amorphous 2:2:1 indium-gallium-zinc oxide, O atom (bonded to 2 In and 1 Ga; 1.73 Å from the defect) at interstitial H (charge +1; as a hydroxyl; nearest metals Ga at 2.2 Å, Ga at 2.5 Å, Ga at 2.7 Å, In at 2.8 Å and Ga at 3.3 Å) by r²SCAN (remark: such values missed their lab check; a learned potential made the glass) -> electric quadrupole coupling constant C_Q of the O-17 nucleus 3.63 MHz, EFG asymmetry parameter η 0.56
substitutional Cl impurity at a lattice site 4.4 Å beneath the (101̄1) surface of Ru by BEEF-vdW on rescaled rev-vdW-DF2 geometries (remark: the same calculation in rev-vdW-DF2 missed its lab check on pure metals) -> formation energy of substitutional Cl on the Ru site relative to HCl(g) − 1/2 H2(g) and Ru(s) 4.51 eV
Cu2Sr2O5 (Pbam), r2SCAN-optimized geometry with lattice parameters c < a < b by LAK (remark: it has a gap, or nearly one, in some functional, so may be no metal) -> ballistic-limit conductance per cross-sectional area, current crossing the (111) plane 0.106 ×10¹⁵ S/m²
bare Cu(111), tetrakis(dimethylamido)hafnium adsorbed on a full inhibitor layer of (dimethylamino)dimethyl(octyl)silane (bound by SiMe2(nOct)(NMe2) → SiC12H28N* + ½ H2; 1.3 per nm²), 1.48 nm² cell, gas at 10 Pa by transition-state theory on r²SCAN+rVV10 (remark: not checked against measurements; with estimated vibrations) -> common logarithm of the fraction of sites occupied by the intact molecule at equilibrium at 250 °C, disregarding reactions -8.8
Ta (Im-3m), under [110] uniaxial compressive stress by r²SCAN -> length of the most stretched Ta–Ta bond at 0% compressive strain 3.303 Å, length of the most stretched Ta–Ta bond at 0.8% compressive strain 3.316 Å, length of the most stretched Ta–Ta bond at 2% compressive strain 3.336 Å, length of the most stretched Ta–Ta bond at 4% compressive strain 3.371 Å, length of the most stretched Ta–Ta bond at 6% compressive strain 3.407 Å, length of the most stretched Ta–Ta bond at 8% compressive strain 3.452 Å
α-cristobalite SiO2(101) with 4.9 single silanols per nm², adsorbed product of the step Hf-O-H* + InMe3 → Hf-O-InMe2* + CH4 (earlier: HfCl4 binds at O-H and loses Cl as HCl, then H2O replaces the grafted group's Cl with OH, releasing HCl (three times)), coverage 0.61 per nm² by r²SCAN on r²SCAN+rVV10 geometries (remark: the product may have lower forms) -> change in vacuum level on adsorption (after minus before) -0.68 eV
gas-phase addition Mo((CH3)3CN)2(N(CH3)2)2 + H2O → Mo((CH3)3CNH)((CH3)3CN)(N(CH3)2)2(OH) by transition-state theory with Eckart tunneling on PBE0-D3(BJ)//ωB97X-D3(BJ) (remark: not checked against measurements; may be far slower at low pressure) -> log10 of the high-pressure-limit rate constant (cm³ molecule⁻¹ s⁻¹) at 100 °C -21.4, log10 of the high-pressure-limit rate constant (cm³ molecule⁻¹ s⁻¹) at 200 °C -20.1, log10 of the high-pressure-limit rate constant (cm³ molecule⁻¹ s⁻¹) at 300 °C -19.1, log10 of the high-pressure-limit rate constant (cm³ molecule⁻¹ s⁻¹) at 400 °C -18.4
Bi3Sr2 (Pnna), r2SCAN-optimized geometry, lattice parameters a > b > c by PBEsol + Boltzmann transport with a constant relaxation time (remark: the same calculation in r2SCAN missed its lab check on Hall coefficients for a constant mean free path; without dispersion, so weakly bound layers or chains may lie too far apart; so anisotropic that a polycrystal's value can lie far from the mean) -> ordinary RH (B ∥ a, B → 0, 295 K) 3.47 ×10⁻¹⁰ m³/C, ordinary low-field Hall coefficient RH for B ∥ b at 295 K (negative for electrons) -15.4 ×10⁻¹⁰ m³/C, ordinary part of the weak-field Hall coefficient at 295 K for H//c (RH < 0 if electron-like) -13.6 ×10⁻¹⁰ m³/C, orientation-averaged normal Hall coefficient at 295 K (low field, negative for n-type conduction) -8.50 ×10⁻¹⁰ m³/C